First-principles data

According to WC, Hf₂MgC (space group P6₃/mmc, no. 194) has a density of states within about 0.2 eV of the Fermi level of 0.658 states/eV per atom. At the SCAN level, ZnRhMg (space group Imma, no. 74) shows a density of states within about 0.2 eV of the Fermi level of 0.385 states/eV per atom. According to DFT-PBEsol, LuCu4In (space group F-43m) (+2.4% biaxial strain in the (001) plane) has a density of states within about 0.2 eV of the Fermi level of 0.117 states/eV per atom, an energy relative to the unstrained cell of 9.999 meV/atom and a mean in-plane stress, positive in tension of 4.376 GPa. At the r2SCAN+SOC level, PtBiTe (space group Pmn21) shows a density of states within about 0.2 eV of the Fermi level of 0.533 states/eV per atom. According to DFT-HSE06, TiSc₂N (space group Immm, no. 71) (with the lattice vectors of Sc₂ZrN) has a density of states within about 0.2 eV of the Fermi level of 0.500 states/eV per atom and a mean Fermi velocity of 3.571 10⁵ m/s. At the DFT-PBEsol level, SnSi₂ (space group Imma, no. 74) (under 0.5 GPa pressure) shows a density of states within about 0.2 eV of the Fermi level of 0.145 states/eV per atom. According to rVV10, Pd₂La₂SiAs (space group P6̄m2, no. 187) (under 2 GPa pressure) has a density of states within about 0.2 eV of the Fermi level of 0.594 states/eV per atom. According to r2SCAN+rVV10, Zr2Ni4ZnAl (space group P-3m1) has a density of states within about 0.2 eV of the Fermi level of 0.673 states/eV per atom.